Calculated properties

We ran HSE06 on a defect pair of a C vacancy and a F-on-C substitution in 4H-silicon carbide (4H polytype, charge +2, spin 1/2, on the quasi-cubic site of C and the quasi-cubic site of C, about C1 symmetry, nucleus: C with 4 Si at 1.87 to 2.04 Å, 3.4 Å from the atom with the most spin, mean of 2 alike) and found that its ¹³C isotropic hyperfine parameter a_iso is 36.6 MHz, its ¹³C anisotropic hyperfine parameter b (A∥ = a + 2b) is 4.20 MHz, its net spin within the atom's Voronoi cell is 0.045 electrons, its l = 0 projected spin population in the atom's PAW sphere is 0.006 electrons and its l = 1 component of the spin population in the atom's PAW sphere is 0.024 electrons. When a substitutional Mg dopant in diamond (carbon) (charge 0, spin 1, about C3v symmetry, nucleus: C with 4 C at 1.48 to 1.56 Å, 1.48 Å from the atom with the most spin, mean of 3 alike) is calculated with DD-PBE0 on HSE06 geometries, the ¹³C isotropic hyperfine parameter a_iso is -7.40 MHz, the ¹³C anisotropic hyperfine parameter b (A∥ = a + 2b) is 0.96 MHz and the net spin within the atom's Voronoi cell is 0.003 electrons.